Ag2MnF6 in P-3m1; HSE06 hybrid DFT; computed direct band gap: 3.69 eV
SrCrF4 in #140; r²SCAN+U; calculated density: 4.07 g/cm^3; energy above the lowest-energy combination of other phases: -6 meV per atom [experiment: SrCrF4 (I-4c2): density 4.07 g/cm³ (X-ray density, X-ray diffraction)]